First-principles data

At the rev-vdW-DF2//r2SCAN+rVV10 level, the reaction [C6H6N]* + MoCl5 → Cl* + [C6H6N]MoCl4 at a full inhibitor layer of aniline (bound by aniline + OH* → C6H6N* + H2O; 2.7 per nm²), less one molecule per cell, on amorphous TiO₂ surface with an OH density of 4.1 nm⁻² (1.46 nm² cell) (remark: not checked against measurements; one patch of a glass that a learned potential made; the separated products may be too high) shows a ΔE, separated reactants → separated products of -0.84 eV.

According to DD-r2SCAN, Zn(In) in ZnGaInO₄ (space group P2/m, monoclinic) (with its cations ordered, in its lowest form at each charge) (remark: not checked against measurements) has a relaxation volume ΔV_rel of the +1 charge state, Fermi energy at the valence band edge of -0.9 Å³ and a relaxation volume of the defect with charge +1, electron chemical potential at the CBM of 2.8 Å³.

At the transition-state theory on ωB97M-V//r2SCAN+rVV10 level, methoxo(methyl)bis(methylcyclopentadienyl)hafnium adsorbed on a full inhibitor layer of (dimethylamino)trimethylsilane (bound by SiMe3(NMe2) + H* → SiC3H9* + C2H7N; 2.5 per nm²), less one molecule per cell, on amorphous HfO₂ surface with an OH density of 6.7 nm⁻² (1.19 nm² cell, gas at 10 Pa) (remark: not checked against measurements; one patch of a glass that a learned potential made; with estimated vibrations) shows a log10 of the equilibrium fractional coverage of the molecular (non-dissociated) precursor state at 250 °C, ignoring its reactions of -2.8.

At the scalar-relativistic PBE0 level, an isolated pair of neutral Kr and Sr atoms (lowest electronic state found, head-on collision, by centre-of-mass energy) (remark: not checked against measurements) shows an apsis of the collision at 1 eV of 2.626 Å, an apsis of the collision at 3 eV of 2.258 Å, an apsis of the collision at 10 eV of 1.888 Å, an apsis of the collision at 30 eV of 1.551 Å, an apsis of the collision at 100 eV of 1.189 Å and an apsis of the collision at 300 eV of 0.889 Å.

According to RPBE, the Mo-terminated A15 Mo3Si(001) / 7 atomic planes of N-terminated rock-salt TiN(111) / Mo-terminated A15 Mo3Si(001) junction (listed from the bottom up, matched at 3:10:3 surface cells, strained by up to 3.9%, close-packed rows parallel) (remark: the same calculation in r2SCAN missed its lab check; an idealized interface; a lower structure may exist) has a work of adhesion at the upper TiN/Mo₃Si interface of 3.05 J m⁻².

According to PBEsol on HSE06 geometries, Ptᵢ in beta-Si₃N₄ (charge -1, spin 1/2, about C3h symmetry, nucleus: Si with 4 N at 1.73 to 1.74 Å, 6.06 Å from the atom with the most spin, mean of 6 alike) (remark: this charge is never the stable one; the isotropic part lacks core polarization) has an isotropic ²⁹Si hyperfine parameter A_iso of -1.89 MHz and an A_dip(²⁹Si) (A∥ = A_iso + 2A_dip) of -0.05 MHz.

At the a mean-field microkinetic model on optB88-vdW//rev-vdW-DF2 (worse than guessing on published processes) level, thermal ALD of Ni2Si on Ni-terminated δ-Ni2Si(100) (axes b < a < c) from Ni(iPr-dad)2, then SiHCl3, then H2 (doses: 10 Pa for 2 s then 100 Pa for 10 s then 100 Pa for 10 s, with 5 s purges, iPr-dad: 1,4-diisopropyl-1,4-diazabutadiene) (remark: this model missed its lab check; growth from the precursor alone may be false; the model has no sink for the precursor's carbon, so any that stays limits growth; some by-products' volatility is assumed; self-limited growth) shows a net Ni deposition per ALD cycle at 200 °C of 1.9 atoms/nm² and a net Si deposition per ALD cycle at 200 °C of 0.98 atoms/nm².

According to r2SCAN+rVV10, (ethylcyclopentadienyl)(pyrrolyl)ruthenium adsorbed on bare W(110) surface (1.13 nm² cell) (remark: crowded by its periodic images; the adsorbed molecule has a nearly broken bond) has an adsorption-induced change in cell dipole moment, positive with the positive end outward of 0.92 e Å, a ΔΦ_ads of -1.48 eV, a ZPE correction to the adsorption energy of -0.14 eV and a harmonic ΔS of adsorption at 250 °C and 1 bar of -202 J/(mol K).

According to transition-state theory on HSE06-D3(BJ)//r2SCAN+rVV10, the reaction O-H* + Ru(tmm)(CO)3 → O-Ru(CO)3(tmm·H)* (Ru(tmm)(CO)3 = tricarbonyl(trimethylenemethane)ruthenium) at a full inhibitor layer of butyl(dimethylamino)dimethylsilane (bound by SiMe2(nBu)(NMe2) + H* → SiC6H15* + C2H7N; 2.1 per nm²) on amorphous SiO₂ surface with an OH density of 4.1 nm⁻² (1.45 nm² cell, gas at 10 Pa) (remark: not checked against measurements; from a constrained structure, not a true saddle; one patch of a glass that a learned potential made; the product can fall back, so it assumes a further step that takes 1 s; the slab has a lower form; with estimated vibrations) has a log10 of net reaction events per site per second at 150 °C, disregarding competing reactions of -19.1, a log10 of net reaction events per site per second at 250 °C, disregarding competing reactions of -18.2 and a log10 of net reaction events per site per second at 350 °C, disregarding competing reactions of -17.5.

At the PBE0-D3(BJ)//ωB97X-D3(BJ) level, the gas-phase ligand exchange NbCl5 + Zn(C2H5)2 → Nb(C2H5)Cl4 + Zn(C2H5)Cl (remark: not checked against measurements) shows a ΔrH(298 K) of -58.0 kJ mol⁻¹.

At the DD-r2SCAN level, Fe(Al) in α-Al₂O₃ (in its lowest form at each charge) (remark: not checked against measurements) shows a donor level (+/0) above Ev of 1.29 eV, a rate of change with pressure of ET − EV for the (+1/0) level of 24 meV/GPa and a pressure dependence of the (+1/0) level depth below EC, d(EC − ET)/dP of 26 meV/GPa.

According to rev-vdW-DF2, Al(CH₃)₂Cl on the (111) surface of rhodium (remark: this method missed its lab check on binding energies; some starts fell apart, so it may be short-lived) has a harmonic free energy of adsorption at 10 Pa and 200 °C of -0.60 eV, a harmonic free energy of adsorption at 10 Pa and 300 °C of -0.32 eV and a harmonic free energy of adsorption at 10 Pa and 400 °C of -0.04 eV.

According to ωB97X-D3(BJ), the gas-phase GaF₃···SiH₂Cl₂ adduct formed prior to ligand exchange to GaClF₂ and SiH₂ClF (singlet) has a d(Ga–F) for the bond broken by the reaction of 1.77 Å, a Ga–F Mayer BO (bond cleaved in the reaction) of 0.87, a d(Si–Cl) for the bond broken by the reaction of 2.13 Å, a Si–Cl Mayer BO (bond cleaved in the reaction) of 0.92, a Ga-Cl bond distance (bond that forms during the reaction) of 2.42 Å and a bond order (Mayer) of the Ga–Cl bond formed on going from reactants to products of 0.41.

At the r2SCAN+rVV10 level, one Mn adatom on unsupported graphene with a double vacancy whose 4 dangling bonds are each capped by one H (remark: not checked against measurements; a trap on the path costs more to leave; assumes that the spin changes freely) shows an out-of-plane migration barrier through the layer from the landing site of 0.56 eV.

According to LDA, wz-ZnO ((0001) film at -1% biaxial strain, uniform polarization reversal through the layered hexagonal structure) (remark: the same calculation in r2SCAN+rVV10 missed its lab check; real films switch at far lower fields) has an intrinsic coercive field from max. dE/dP along the path, forward switching of 36.9 MV/cm and an intrinsic coercive field for backward switching, from the steepest slope of the energy path of 36.9 MV/cm.

According to B2GP-PLYP-D3(BJ)//ωB97X-D3(BJ), the gas-phase dissociative electron attachment e⁻ + PCl2(NEtMe) → PCl(NEtMe)⁻ + Cl (remark: not checked against measurements) has a thermodynamic energy threshold E_thr at 0 K of 2.25 eV.

At the ωB97M-V/SMD//B3LYP-D4 level, the second transition state of the Si-N bond-breaking wet-etch reaction between aqueous HF and Si(NHSiH₃)(OH)₂-NHSiH₃ (SiN_x cluster model) (3 further explicit waters, etchant at 1 mol/L, associative path; at this point: Si-N breaks) shows a Wiberg index of the scissile Si–N bond to the leaving group of 0.13, an IAO partial charge of the central Si of 1.91 e and an IAO charge on the leaving N of -0.99 e.

According to RPBE at r2SCAN's lattice, a nearest-neighbor Hᵢ–Ca(Ga) pair in β-Ga₂O₃ (space group C2/m, monoclinic) (charge 0, at a 6-fold site of Ga, C1 symmetry, local vibrational mode: the 3rd highest of 3, a bend or wag of H across its bond to O) has a harmonic frequency calculated in the 80-atom host supercell with one k-point of 996 1/cm.

According to r2SCAN+rVV10, a C atom (bonded to 3 H and Ga; one of 3 alike) of intact adsorbed GaMe3 on O-terminated TiN(111) (1 ML of O on the sites of the next N layer, with H on one third of the O atoms) (coverage 1.08 per nm²) (remark: an idealized termination) has a minimum C–H bond length of 1.09 Å, a maximum C–H bond length of 1.10 Å, a d(C–Ga) of 1.99 Å and a vertical offset Δz from the highest non-H atom of the pre-adsorption surface of 2.7 Å.

At the optB88-vdW//rev-vdW-DF2 level, the H-transfer step from adsorbed CH₂CHCC to the Mo(111) surface, CH₂CHCC* → CHCHCC* + H* (remark: not checked against measurements) shows an energy of reaction with all species adsorbed separately of -0.25 eV.

According to ωB97M-V//ωB97X-D3(BJ), the capture of a free electron by vapor-phase Ir(OAc)₃ with dissociation to Ir(OAc)₂⁻ + OAc (remark: not checked against measurements) has a thermodynamic energy threshold E_thr at 0 K of 2.29 eV.

At the PBEsol level, a random distribution of platinum vacancies in PtSi (space group Pnma, orthorhombic) (6.0 per 100 lattice sites, or 12% of the Pt sites) (remark: the perfect host distorts too) shows a typical Pt–Pt nearest-neighbor distance of 2.83 Å, a typical distance d(Pt–Si) to the closest Si atom of 2.40 Å and a typical Si–Si nearest-neighbor distance of 2.79 Å.

At the rev-vdW-DF2 level, CF₃CH₂OH on an otherwise clean Cu(111) surface (coverage 1.14 per nm², intact) shows a minimum O-Cu distance between adsorbate O and surface Cu of 2.32 Å.

At the r2SCAN on r2SCAN+rVV10 geometries level, a C atom (bonded to H, N and C; one of 2 alike) of intact adsorbed pyridine on bare AlN(10-10) (coverage 1.08 per nm²) (remark: less sure, as electrons probably drifted into a level that the hole pulls down) shows an atoms-in-molecules (AIM) charge on C with the core vacancy present and its charge counted of -0.72 e and an extra electrons in the adsorbate's Bader volumes with the core hole relative to the ground state (overestimate of charge transfer) of 0.24.

At the RPBE on r2SCAN geometries level, Liᵢ in Ta₂N (space group P3̄1m, trigonal) (remark: not checked against measurements) shows a heat of solution of Li from bulk lithium of 4.10 eV.

According to rev-vdW-DF2//r2SCAN+rVV10, H₂S on unterminated Si(111)-(2×2) adatom/rest-atom surface (coverage 0.65 per nm², reacted: split into SH (on Si) and H (on Si), 1 S-H bond opened) (remark: the same calculation in r2SCAN+rVV10 missed its lab check; other products may be lower) has an E_ads for reactive adsorption from the gas phase (negative if exothermic) of -2.08 eV.

At the r2SCAN on r2SCAN+rVV10 geometries level, a surface Zr atom (bonded to 6 O, and to N of the adsorbate; 0.8 Å below the adsorbate-free surface's top heavy atom; one of 2 alike) beside intact adsorbed Hf(NEtMe)4 on bare monoclinic ZrO2(-111) (coverage 0.75 per nm²) shows a Bader atomic charge q(Zr) in the electronic ground state of 2.62 e, an atoms-in-molecules (AIM) charge on Zr with the core vacancy present and its charge counted of 2.64 e and a range (max − min) of Zr 3d5/2 shifts over like atoms in the initial-state approximation of 0.18 eV.

According to B2GP-PLYP-D3(BJ)//ωB97X-D3(BJ), the gas-phase dissociative ionization e⁻ + IrBr(CO)3 → Ir(CO)3⁺ + Br + 2 e⁻ (remark: not checked against measurements) has a thermodynamic energy threshold E_thr at 0 K of 11.29 eV.

According to PBE0-D3(BJ) on r2SCAN+rVV10 geometries, the reaction Hf-O + H2O → Hf-OH + H-O of one molecule with one Hf-O bond in non-crystalline Hf₂Si₂O₅N₂ (at one 1.89 Å bond picked as typical, with the attacked Hf bonded to 3 O and 2 N, and the leaving O to 1 Si and 1 Hf at an angle of 157° to the bond) (remark: barely checked against measurements; a learned potential made the glass; probably about 0.2 eV too low, to judge by coupled cluster on molecules; the search is unsure in glasses with a metal; the attacked bond doesn't fully break) has a transition state energy ETS (referenced to the free gas and pristine glass) of 1.08 eV and a barrier height from the molecule's lowest-energy configuration adjacent to the bond of 1.47 eV.

According to r2SCAN, the 14 O atoms (those within 4 Å of the defect) at an O vacancy holding one H (charge +1; as H on metal; the missing O was bonded to 4 Zn; nearest metals Zn at 1.9 Å, Zn at 2.1 Å, Zn at 2.4 Å, Zn at 2.8 Å and Zn at 2.9 Å) in amorphous In-Ga-Zn oxide (In:Ga:Zn = 1:1:4) (remark: not checked against measurements; a learned potential made the glass; without the cell's charged background, about 0.2 eV higher per unit of positive charge) has an initial-state contribution to the mean oxygen 1s binding-energy shift from the same atoms in the absence of the defect of 0.06 eV.

According to transition-state theory on HSE06-D3(BJ)//r2SCAN+rVV10, the reaction Ge-H* + HfCl4 → Ge-HfCl3* + HCl (ligand exchange on a hydrogen-ended surface) on H-terminated Ge(100)-(2×1) with one H per dimer atom (1.28 nm² cell) (remark: not checked against measurements; the products lie above the transition state) has a log10 of the reaction rate per free site in s⁻¹ from the gas at 1 Torr and 100 °C of -7.9, a log10 of the reaction rate per free site in s⁻¹ from the gas at 1 Torr and 200 °C of -5.9, a log10 of the reaction rate per free site in s⁻¹ from the gas at 1 Torr and 300 °C of -4.6, a log10 of the reaction rate per free site in s⁻¹ from the gas at 1 Torr and 400 °C of -3.6, a log10 of the rate constant in s⁻¹ from the adsorbed state at 100 °C of -6.3 and a log10 of the rate constant in s⁻¹ from the adsorbed state at 200 °C of -2.2.

According to DD-PBE0, one H atom captured by and sitting in an O vacancy of amorphous In₂O₃ (mean over sites, Fermi level at the conduction band minimum, against ½O2 and ½H2) (remark: a learned potential made the glass; not checked against measurements; only 7 of 21 sites gave a value; some of its traps are shallow in r2SCAN, and may ionise in a larger cell) has a formation energy of the defect in the -1 charge state of 4.44 eV.